Calculated properties

Sn2GeSi (Pmm2) was studied in PET-OMat-S (machine-learned potential), where its softest optical mode frequency at q = 0 (negative if unstable) equals 57.48 cm^-1.
HfCoGe (P4/nmm, tetragonal) was studied in r2SCAN, where its softest optical mode frequency at q = 0 (negative if unstable) equals 94.61 cm^-1.
K2TlVSe4 (I-42m) was studied in HSE06, where its softest optical mode frequency at q = 0 (negative if unstable) equals 41.27 cm^-1.
TiV2Ga3 (Cmmm, orthorhombic) (uniaxial strain ∥ [010]: -2.4%) was studied in PBEsol, where its softest optical mode frequency at q = 0 (negative if unstable) equals 167.7 cm^-1.
Within PBEsol, Y3AlN4 (R3m, rhombohedral) is found to have a softest optical mode frequency at q = 0 (negative if unstable) of 47.62 cm^-1.
Within MACE-MPA-0 (machine-learned potential), LaMgZn2Al2 (P-3m1, trigonal) is found to have a softest optical mode frequency at q = 0 (negative if unstable) of 77.35 cm^-1.
InGaAlVAs4 (Pm, monoclinic) (+2.4% [100] uniaxial strain, lateral dimensions fixed) was studied in SevenNet-0 (machine-learned potential), where its softest optical mode frequency at q = 0 (negative if unstable) equals 47.27 cm^-1.
Within PBEsol, Al4P3Sb (Amm2) (-1.2% uniaxial strain along [100]) is found to have a softest optical mode frequency at q = 0 (negative if unstable) of 51.73 cm^-1, a lattice thermal conductivity at 300 K, averaged over x, y and z of 27.67 W/m-K and an average lattice thermal conductivity of the isotopically pure crystal at 300 K of 27.98 W/m-K.
Within SevenNet-0 (machine-learned potential), In2SSe2 (Cm, monoclinic) is found to have a softest optical mode frequency at q = 0 (negative if unstable) of 33.81 cm^-1.
Within r2SCAN, gallium(III) sulfide (Pbcn, orthorhombic) is found to have a softest optical mode frequency at q = 0 (negative if unstable) of 76.79 cm^-1.
Within r2SCAN, Nb2Ti3Mn (R-3m) is found to have a softest optical mode frequency at q = 0 (negative if unstable) of 113.8 cm^-1.
RbBrF2 (R-3m) (-2.25% biaxial strain in the (0001) plane, other dimensions held) was studied in r2SCAN+D3(BJ), where its softest optical mode frequency at q = 0 (negative if unstable) equals 73.74 cm^-1, its average high-frequency dielectric constant equals 2.186, its long-wavelength index of refraction (isotropic average) equals 1.479 and its extraordinary minus ordinary refractive index equals 0.208.